DFT results

At the rigid-ion Morse (force field) level, a (100) slab of O₄SiTi (space group Cmmm) (film thickness 6.3 Å) shows a surface energy of 1.8 J/m².
According to DFT (r2SCAN), a (001) slab of C₃Ta₂V (space group Immm) (film thickness 14.0 Å) (remark: doubtful: it includes the strain energy of another functional's geometry) has a surface energy of 3.6 J/m².
At the DFT (r2SCAN) level, a (112̄0) slab of As₂GeZn (space group R3m) (film thickness 6.0 Å) (remark: doubtful: it includes the strain energy of another functional's geometry) shows a surface energy of 0.6 J/m².
According to PET-OMat-S (machine-learned potential), a (112̄0) slab of PbSeSnTe (space group R3m) (film thickness 8.8 Å) has a surface energy of 0.2 J/m².
At the DFT-PBE level, a (101̄0) slab of C₂SiZr (space group P6₃mc) (film thickness 5.9 Å) shows a surface energy of 1.4 J/m².
At the r²SCAN+D3(BJ) level, the (100) surface of GaAl2As3 (space group I-4m2) (10.1 Å film) (remark: doubtful: it includes the strain energy of another functional's geometry) shows a surface energy of 1.0 J/m².
According to DFT-PBE, a (010) slab of AsMo₂P (space group Pmc2₁) (film thickness 19.2 Å) has a surface energy of 2.2 J/m².
According to PET-OMAD-S (machine-learned potential), a (112̄0) slab of GaN₂Sc (space group P3m1) (film thickness 5.1 Å) has a surface energy of 1.5 J/m².
At the DFT-PBEsol level, a (112̄0) slab of CGeSi₂ (space group P3m1) (film thickness 8.5 Å) shows a surface energy of 0.4 J/m².
According to DFT-PBEsol, a (010) slab of Mo₂W (space group Fmmm) (film thickness 4.4 Å) has a surface energy of 3.1 J/m².
At the DFT-PBE level, a (112̄0) slab of AgBiS₂ (space group R3̄m) (film thickness 6.2 Å) (remark: doubtful: it includes the strain energy of another functional's geometry) shows a surface energy of 0.4 J/m².
At the DFT-PBEsol level, a (100) slab of KLi₂PS₄ (space group I4̄2m) (film thickness 9.8 Å) (remark: doubtful: it includes the strain energy of another functional's geometry) shows a surface energy of 0.4 J/m².
According to SevenNet-l3i5 (machine-learned potential), the (100) surface of HfTiO4 (space group Pmn21) (5.8 Å film) has a surface energy of 0.3 J/m².
According to vdW-DF-cx, a (100) slab of O₄TiV (space group P4̄2₁m) (film thickness 4.6 Å) (remark: doubtful: it includes the strain energy of another functional's geometry) has a surface energy of 1.1 J/m².
According to PET-OMAD-S (machine-learned potential), a (100) slab of Ag₂Mo₃ (space group C2/m) (film thickness 13.6 Å) has a surface energy of 2.6 J/m².
At the DFT-PBEsol level, a (010) slab of O₄TaW (space group Cmmm) (film thickness 7.0 Å) shows a surface energy of 1.3 J/m².